First-principles data

clean (110) surface of tungsten, reaction Hf(NMe2)4 → Hf(NMe2)3* + NMe2* (Hf(NMe2)4 = tetrakis(dimethylamido)hafnium) at a full inhibitor layer of thiophene (bound by thiophene → C4H4S*; 2.7 per nm²), 1.48 nm² periodic slab model by r2SCAN+rVV10 -> reacting Hf-N distance at the transition state 3.07 Å, reacting N-W distance at the transition state 2.11 Å
amorphous phase of In-Ga-Zn-O with 1:2:1 cation stoichiometry, Ga atom (bonded to 5 O; 3.40 Å from the defect) at an O vacancy (charge +2; the missing O was bonded to 1 In and 2 Ga; nearest metals In at 1.8 Å, Ga at 2.1 Å, Ga at 2.9 Å, Zn at 3.2 Å and Ga at 3.3 Å) by r2SCAN (remark: such values missed their lab check; a learned potential made the glass) -> ⁷¹Ga quadrupole coupling C_Q (eQV_zz/h) 10.0 MHz, ηQ 0.79
ZrO2 (zirconium dioxide) (space group P4_2/nmc), point defect Ru_i by r2SCAN (remark: this charge state isn't settled) -> Bader charge on Ru for defect charge state q = +6 2.00 e, Bader charge on Ru for defect charge state q = +4 1.55 e, Bader charge on Ru for defect charge state q = +3 1.39 e, Bader charge on Ru for defect charge state q = +2 1.08 e, Bader charge on Ru for defect charge state q = 0 0.44 e
SrTiO3 with the perovskite structure, (110) film clamped to the lattice of SrIrO3, space group Cc, pseudocubic axes a ≤ b, single domain at 0 K and fixed strain by r2SCAN+rVV10 with PBEsol's Born charges and ε∞ (remark: this method missed its lab check; a very soft mode makes the permittivity uncertain normal to the film; the cell is polar, so this may be a frozen ferroelectric's response; its symmetry isn't settled; omits the quantum motion that keeps real SrTiO3 non-polar) -> mean static relative permittivity 680, total (electronic + ionic) out-of-plane dielectric constant 560, static relative permittivity along the a axis 1020, total (electronic + ionic) dielectric constant along b 920, total (ionic + electronic) dielectric constant in the c direction 107
WC (tungsten carbide) (space group P-6m2), free-standing [2-1-10] nanowire (d = 1.21 nm), 32-atom W16C16 repeat unit by PBEsol on rescaled r2SCAN geometries (remark: functionals differ widely on its moments; its moments gain little, and may vanish with more k-points) -> density of states at the Fermi level 0.531 states/(eV atom)
bare Cu(111), reaction [C2F3O2]* + Ru(tmm)(CO)3 → [C2F3O2]Ru(tmm)(CO)2* + CO (Ru(tmm)(CO)3 = tricarbonyl(trimethylenemethane)ruthenium) at a full inhibitor layer of CF3COOH (bound by CF3COOH → C2O2F3* + ½ H2; 6.1 per nm²), 1.48 nm² cell, gas at 10 Pa by transition-state theory on optB88-vdW//r2SCAN+rVV10 (remark: not checked against measurements; a higher saddle may lie on the way; a spectator ligand has slipped on or left its metal; with estimated vibrations) -> log10 of the site-normalized net reaction rate in s⁻¹ at 150 °C, with competing channels neglected -25.1, log10 of the site-normalized net reaction rate in s⁻¹ at 250 °C, with competing channels neglected -20.4, log10 of the site-normalized net reaction rate in s⁻¹ at 350 °C, with competing channels neglected -17.2
WOCl3 adsorbed on Si-terminated tetragonal WSi2(112) by detailed balance with unit sticking on r2SCAN+rVV10//rev-vdW-DF2 (remark: the same calculation in rev-vdW-DF2 missed its lab check on binding energies; the surface itself rearranges; some starts fell apart, so it may be short-lived) -> log10 of the desorption rate constant in s⁻¹ at 200 °C -14.7, log10 of the desorption rate constant in s⁻¹ at 300 °C -8.8, log10 of the desorption rate constant in s⁻¹ at 400 °C -4.6
zinc blende gallium phosphide, point defect W_Ga, M_tot = 2 μ_B at q = +1, M_tot = 1 μ_B at q = 0 by HISS (remark: such values missed their lab check) -> luminescence band width at 0 K for capture of an electron by the defect with charge +1 0.13 eV, photoluminescence linewidth at 0 K for recombination of a valence-band hole with the defect in charge state 0 0.13 eV
splitting of Ta(CH3)4Cl* into Ta(CH3)3Cl* and CH3* on the Al3Ta(110) surface with aluminum as the outermost layer by RPBE//rev-vdW-DF2 (remark: the barrier may be too low, as DFT didn't follow the whole path; the top lies below the separated reactants or products) -> forward activation barrier from the adsorbed reactant -0.01 eV
gaseous ZnEt(OSiH3), name: ethyl(siloxo)zinc by ωB97M-V//ωB97X-D3(BJ) -> energy change of the cation on relaxation from the neutral geometry -0.62 eV
the gas-phase reaction NbCl4(SH) → NbCl4 + SH by a collision-limit estimate on r2SCAN-D4//PBE0-D3(BJ) (remark: not checked against measurements) -> log10 of the upper-bound first-order rate constant (s⁻¹) in the high-pressure limit at 200 °C -7.1, log10 of the upper-bound first-order rate constant (s⁻¹) in the high-pressure limit at 300 °C -2.7, log10 of the upper-bound first-order rate constant (s⁻¹) in the high-pressure limit at 400 °C 0.3
(3 NH2 + 1 NH3) per 4 top Al atoms on AlN(0001), (1,3-cyclohexadiene)(p-cymene)ruthenium adsorbed, 1.00 nm² periodic slab model by transition-state theory on r2SCAN+rVV10 (remark: not checked against measurements; crowded by its periodic images; the polar slab has an unscreened field) -> molecular desorption activation energy from the local Arrhenius slope at 250 °C 0.78 eV, base-10 logarithm of the Arrhenius A factor for non-dissociative desorption in s⁻¹ at 250 °C 17.9, decadic logarithm of the molecular desorption rate constant in s⁻¹ at 150 °C 8.6, decadic logarithm of the molecular desorption rate constant in s⁻¹ at 250 °C 10.4, decadic logarithm of the molecular desorption rate constant in s⁻¹ at 350 °C 11.6, decadic logarithm of the molecular desorption rate constant in s⁻¹ at 450 °C 12.4
H-covered Si(001)-2×1, reaction H* + H* → H2(g) (recombinative desorption; both atoms leave one Si atom) with both atoms from the first of two neighbouring top atoms that aren't dimerised (SiH-H and GeH-H), 2.36 nm² cell by ωB97M-V//r2SCAN+rVV10 (remark: r2SCAN+rVV10 missed its lab check on barriers) -> E_act 2.05 eV, Eb,rev referenced to the adsorbed products 0.03 eV
gas-phase dissociative electron attachment e⁻ + AlCl2(OSiMe3) → AlCl(OSiMe3)⁻ + Cl by PBE0-D3(BJ)//ωB97X-D3(BJ) (remark: not checked against measurements) -> thermochemical onset at 0 K 2.96 eV
OH⁻-mediated Si–O bond scission in the SiO2 model cluster Si(OH)3-OSiH3 in water, associative pathway, 2 additional explicit waters, etchant concentration 1 mol/L by ωB97M-V/C-PCM//B3LYP-D4 (remark: this method missed its lab check) -> ΔG‡(25 °C, largest rise from reactants or any earlier minimum) 44.2 kJ mol⁻¹, log10(k_Eyring/s⁻¹) per bond at 25 °C with 1 mol/L etchant 5.1
HCN adsorbed on Si-terminated C49-TiSi2(021) (axes a < c < b) by RPBE//rev-vdW-DF2 (remark: the same calculation in rev-vdW-DF2 missed its lab check) -> adsorption energy E_ads (negative = bound) -1.12 eV, reaction energy to form it from the gases CH4, NH3 and H2 2.08 eV